DFT results

1. bare amorphous Al2O3, C atom (bonded to O and 2 C) of intact adsorbed acetylacetone (enol), coverage 0.90 per nm²: HSE06 ΔSCF on r²SCAN+rVV10 geometries (remark: one small patch, and a learned potential made the glass; at best metastable, as a reacted form is lower) core-level C 1s binding energy (from the vacuum level of the adsorbate-free surface, calibrated to one measured line) 292.38 eV
2. clean (110) surface of RuAl, C atom (bonded to H, 2 C and Ru; C-C 1.50 to 1.51 Å, C-Ru 2.14 Å) of intact adsorbed RuCp2, adsorbate coverage of 1.00 per nm²: PBEsol ΔSCF on r²SCAN+rVV10 geometries (remark: its lab check passed, but had no case like this; partly dissociated, with a bond stretched by over 18%; at best metastable, as a reacted form is lower) core-level C 1s binding energy (from the Fermi level, calibrated to one measured line) 284.06 eV
3. bare Co(0001), C atom (bonded to 2 H and C, and to 2 Co of the surface) of intact adsorbed AlEt3, coverage 1.19 per nm²: r²SCAN ΔSCF on r²SCAN+rVV10 geometries (remark: its lab check passed, but had no case like this; partly dissociated, with a bond stretched by over 18%; at best metastable, as a reacted form is lower) core-level C 1s binding energy (from the Fermi level, calibrated to one measured line) 284.11 eV
4. Ru(0001) with one hcp-bound O atom per four top-layer Ru atoms (2×2 periodicity), C atom (in C12H9Co2O6; bonded to O and Co, and to 3 Ru of the surface; one of 2 alike) of reacted dicobalt hexacarbonyl tert-butylacetylene (split into C12H9Co2O6 (on O and Ru) and H (on Ru)), adsorbate coverage of 0.57 per nm²: RPBE ΔSCF on r²SCAN+rVV10 geometries (remark: its lab check passed, but had no case like this; other products may be lower) core-level C 1s binding energy (from the Fermi level, calibrated to one measured line) 285.31 eV